DFT results

| Crystal | Symmetry | Case | Functional | Result |
|---|---|---|---|---|
| hexagonal La3CdAlS7 | P63 | - | r2SCAN+rVV10 | density 4.67 g/cm³; E_compound − E_competing phases 3 meV/atom; cohesive energy Ec 5.28 eV/atom |
| tetragonal CsCa3SiAs | P4/nmm | - | DFT-r2SCAN | volume 33.8 Å3/atom |
| InAl2BO6 | Pnma | - | DFT-HSE06 | calculated direct band gap 5.47 eV |
| tetragonal CsZr2As2N | I4/mmm | - | DFT-r2SCAN | density 5.18 g/cm³; E_compound − E_competing phases 146 meV/atom; cohesive energy Ec 4.91 eV/atom |
| orthorhombic ZrIn(001) slab | Cmcm | - | DFT-PBEsol | surface energy γ 1.38 J/m2 |
| triclinic ordered CoSb1.5As0.5 | P-1 | - | DFT-r2SCAN | net magnetic moment μ 0.00 μB per atom |
| tetragonal NbCo4Zn4 | I4/mmm | - | DFT-r2SCAN | net magnetic moment μ 0.00 μB per atom |
| Cs11Sb3O13 | P1 | compare: mixture | RPBE | RPBE equilibrium volume 33.41 Å3/atom; RPBE formation energy -1.350 eV/atom |